When Na₂Ag₂HfTe₄ (#12) is calculated with r2SCAN+rVV10, the field gradient Vzz (Na) is 0.46 ×10²¹ V/m², the field gradient's asymmetry (Na) is 0.32, the quadrupole coupling size (Na) is 1.16 MHz, the highest NQR line (Na) is 0.588 MHz, the field gradient Vzz (Ag) is 0.60 ×10²¹ V/m² and the field gradient's asymmetry (Ag) is 0.01.